First-principles data

rVV10 run on HfMoN2 (P-6m2), neutral O_i center, 36-atom host supercell finished: density of states N(E) averaged over approximately E_F ± 0.4 eV = 0.452 states/eV per atom
HSE06@PBE run on wurtzite MgTe, (10-10) facet, 11.9 Å thick film finished: EA = 3.04 eV